DFT results

Formula; Space group; Theory; Remark; Result
Cd1 Cl6 Sn1; #149; r2SCAN meta-GGA; -; Debye temperature from elastic wave velocities 234.0 K
Mo2WAl3O12; C2/m; DFT-LDA; doubtful: it includes the strain energy of another functional's geometry; enthalpy of formation -2.9 eV atom⁻¹